First-principles data

When Pt3Pd3Fe2 in Fmmm, #69 is calculated with GGA-PBEsol, the atomic volume is 14 Å³/atom.
We ran LDA on alpha-B and found that its CBM effective mass is 1.68 mₑ. Experimentally, B (β-rhombohedral, R-3m) has an electron mass of 4.5 m_e.
We ran SG4 on Nb12As3P in Fm-3, #202 (remark: doubtful: the average over energy may be far from the value at the Fermi level itself, and can even change the other way) and found that its D(E) averaged from about 0.4 eV below to about 0.4 eV above EF is 0.644 states/eV per atom.
When P in Pa-3, #205 is calculated with rev-vdW-DF2, the maximum zone-centre vibrational frequency of the computational cell is 741.1 cm-1.